Simulation summary

1. InP(110)-supported Bi_4 cluster (bare support), no reaction with the surface: r2SCAN+rVV10 (remark: this method missed its lab check) E(heaped or upright) − E(flat-lying) 0.51 eV
2. Nb_4 cluster on monolayer MoSe2, no reaction with the surface: PBEsol (remark: the same calculation in r2SCAN+rVV10 missed its lab check) E(heaped or upright) − E(flat-lying) -0.60 eV
3. a 6-atom Zn cluster on Mo(110), unreacted with the surface: RPBE (remark: the same calculation in r2SCAN+rVV10 missed its lab check) E(heaped or upright) − E(flat-lying) 0.80 eV
4. Ti6/Ag(111), no reaction with the surface: PBEsol (remark: the same calculation in r2SCAN+rVV10 missed its lab check; rests on an intact structure that is metastable against reacting with the surface; the program warned about an electronic state) E(heaped or upright) − E(flat-lying) -0.47 eV
5. Nb4/Cu(100), no reaction with the surface: r2SCAN+rVV10 (remark: this method missed its lab check) E(heaped or upright) − E(flat-lying) 1.83 eV
6. Nb5/Ir(111), no reaction with the surface: PBEsol (remark: the same calculation in r2SCAN+rVV10 missed its lab check) E(heaped or upright) − E(flat-lying) 1.08 eV
7. MgO(100)-supported Bi_5 cluster (bare support), no reaction with the surface: PBEsol (remark: the same calculation in r2SCAN+rVV10 missed its lab check; the flat form isn't level) E(heaped or upright) − E(flat-lying) -0.76 eV
8. a 2-atom Zn cluster on Co(0001), unreacted with the surface: RPBE (remark: the same calculation in r2SCAN+rVV10 missed its lab check) E(heaped or upright) − E(flat-lying) 0.64 eV
9. GaAs(110)-supported Zn_5 cluster (bare support), no reaction with the surface: PBEsol (remark: the same calculation in r2SCAN+rVV10 missed its lab check; the flat form isn't level) E(heaped or upright) − E(flat-lying) 0.08 eV
10. a 5-atom Ta cluster on Pt(111), unreacted with the surface: r2SCAN+rVV10 (remark: this method missed its lab check; rests on an intact structure that is metastable against reacting with the surface; the program warned about an electronic state) E(heaped or upright) − E(flat-lying) 0.68 eV
11. Zn2 adsorbed on single-layer 1T-SnS2, no reaction with the surface: HSE06+D3(BJ)//r2SCAN+rVV10 (remark: the same calculation in r2SCAN+rVV10 missed its lab check; the flat form isn't level) E(heaped or upright) − E(flat-lying) -0.62 eV
12. RuAl(110)-supported Sb_3 cluster (bare support), no reaction with the surface: PBEsol (remark: the same calculation in r2SCAN+rVV10 missed its lab check) E(heaped or upright) − E(flat-lying) 2.70 eV
13. In_4 cluster on the clean wurtzite ZnO(10-10) surface, no reaction with the surface: rev-vdW-DF2 (remark: the same calculation in r2SCAN+rVV10 missed its lab check) E(heaped or upright) − E(flat-lying) 0.86 eV
14. GaN(10-10)-supported Ru_5 cluster (bare support), no reaction with the surface: rev-vdW-DF2 (remark: the same calculation in r2SCAN+rVV10 missed its lab check; a larger cell may hold a lower, longer shape) E(heaped or upright) − E(flat-lying) 0.80 eV
15. TiN(100)-supported Zn_6 cluster (bare support), no reaction with the surface: r2SCAN+rVV10 (remark: this method missed its lab check; a larger cell may hold a lower, longer shape) E(heaped or upright) − E(flat-lying) 0.38 eV
16. Zn_6/hydroxylated α-Al2O3(0001) with 15.3 μ-OH per nm², no reaction with the surface: r2SCAN+rVV10 (remark: this method missed its lab check; the flat form isn't level) E(heaped or upright) − E(flat-lying) -0.18 eV
17. Sb_5 on bare Si(100)-p(2×2) with tilted (buckled) dimers, no reaction with the surface: rev-vdW-DF2 (remark: the same calculation in r2SCAN+rVV10 missed its lab check) E(heaped or upright) − E(flat-lying) 0.43 eV
18. m-WO3(001)-supported Rh_2 cluster (bare support), no reaction with the surface: PBEsol (remark: the same calculation in r2SCAN+rVV10 missed its lab check; an atom lies within the surface) E(heaped or upright) − E(flat-lying) -0.19 eV
19. 5-atom Al cluster on the hydroxylated m-HfO2 (-111) surface, with terminal and bridging OH coverages of 2.3 and 2.3 nm⁻², no reaction with the surface: PBEsol (remark: the same calculation in r2SCAN+rVV10 missed its lab check) E(heaped or upright) − E(flat-lying) -0.88 eV
20. Ni_4/θ-TaN(0001):NH (1 ML, on the next N sites), no reaction with the surface: PBEsol (remark: the same calculation in r2SCAN+rVV10 missed its lab check; rests on an intact structure that is metastable against reacting with the surface; the flat form may be barely stable, or a saddle; an idealized termination) E(heaped or upright) − E(flat-lying) 0.00 eV
21. RuO2(110)-supported Al_2 cluster (bare support), no reaction with the surface: r2SCAN+rVV10 (remark: this method missed its lab check; rests on an intact structure that is metastable against reacting with the surface; the slab's magnetism may be an artefact; the heaped form may be barely stable, or a saddle) E(heaped or upright) − E(flat-lying) 3.70 eV
22. a 6-atom Re cluster on bare TaC(100), unreacted with the surface: PBEsol (remark: the same calculation in r2SCAN+rVV10 missed its lab check) E(heaped or upright) − E(flat-lying) 0.36 eV
23. Bi6/Al(111), no reaction with the surface: RPBE (remark: the same calculation in r2SCAN+rVV10 missed its lab check) E(heaped or upright) − E(flat-lying) 0.49 eV
24. Mg_3 on clean C54 TiSi2(001), no reaction with the surface: PBEsol (remark: the same calculation in r2SCAN+rVV10 missed its lab check; rests on an intact structure that is metastable against reacting with the surface; the thin slab distorts; the surface is metastable, as it has a lower form) E(heaped or upright) − E(flat-lying) 1.47 eV